Calculated properties

## rhombohedral ScInTe<sub>3</sub> (space group R3m)
vdW-DF-cx results
atomic volume: 30.0 Å³ per atom

## cubic RuPt<sub>15</sub>Si<sub>8</sub> (space group F-43m)
DFT (r2SCAN) results
E<sub>f</sub>: -0.78 eV per atom

## Sn7W8TcO32 (space group C2)
DFT (r2SCAN) results
volumetric mass density: 7.35 g/cc
decomposition energy (negative if stable): 57 meV atom⁻¹
cohesive energy: 5.80 eV per atom

## cubic Pt<sub>7</sub>Ga (space group Fm-3m)
DFT (r2SCAN) results
E<sub>f</sub>: -0.23 eV per atom

## tetragonal ZrGeO<sub>4</sub> (space group I4<sub>1</sub>/a)
DFT (r2SCAN) results
volumetric mass density: 6.00 g/cc
decomposition energy (negative if stable): -12 meV atom⁻¹
cohesive energy: 6.26 eV per atom

## GdRuIn5 (space group P4/mmm)
r2SCAN+rVV10 results
magnetic moment: 0.00 μB per atom

## tetragonal OsPdAl<sub>2</sub> (space group P4/mmm)
DFT (r2SCAN) results
modulus of rigidity (G): 108 GPa
Young's modulus E: 276 GPa

## rhombohedral ordered In<sub>1.5</sub>Ga<sub>0.5</sub>O<sub>3</sub> (space group R-3), nonmagnetic calculation
DFT (r2SCAN) results
volumetric mass density: 6.94 g/cc
cohesive energy: 4.60 eV per atom